First-principles data

At the PBEsol on r2SCAN+rVV10 geometries level, a freestanding (100)-oriented tetragonal HfO$_{2}$ (P42/nmc) thin film with a thickness of 8 cation layers (+1.5% biaxially strained bare slab, indexed to a 3.6 × 3.6 × 5.2 Å cell) (remark: not checked against measurements; the film left that phase as it relaxed, and what it became depends on the search) shows an excess energy per surface area (mean of both faces, relative to the equally strained crystal) of 1.227 J/m², an energy relative to the bulk monoclinic (P21/c) phase without strain of 511.6 meV per cation and a magnitude of the difference between its faces' vacuum levels of 0.00 eV.

At the HSE06 on r2SCAN+rVV10 geometries level, a slab model of the orthorhombic Pbcn ZrO$_{2}$ (001) surface (free-standing, 6 cation layers) (Miller indices referred to a 5.0 × 5.6 × 5.2 Å cell, clean surface) (remark: not checked against measurements; the Pbcn crystal isn't quite a minimum; the film left that phase as it relaxed, and what it became depends on the search) shows an excess energy per surface area (mean of both faces, relative to the crystal) of 1.506 J/m², an energy relative to the bulk monoclinic (P21/c) phase of 554.4 meV per cation and a magnitude of the difference between its faces' vacuum levels of 0.00 eV.

According to HSE06 on r2SCAN+rVV10 geometries, a freestanding (001)-oriented tetragonal Hf$_{0.5}$Zr$_{0.5}$O$_{2}$ (P42/nmc) thin film with a thickness of 8 cation layers (Miller indices referred to a 3.6 × 3.6 × 5.2 Å cell, alternating Hf and Zr planes, 2 O each replaced by 2 F per surface per 26 Å² cell) (remark: not checked against measurements; the film left that phase as it relaxed, and what it became depends on the search) has an excess energy per surface area (mean of both faces, relative to the crystal and free HF and H2O at 0 K) of -1.207 J/m², an energy relative to the bulk monoclinic (P21/c) phase and free HF and H2O at 0 K of -117.1 meV per cation, an energy change from the bare film (per O replaced by 2 F, taking up HF and giving off H2O, negative if favorable) of -2.006 eV and a magnitude of the difference between its faces' vacuum levels of 0.00 eV.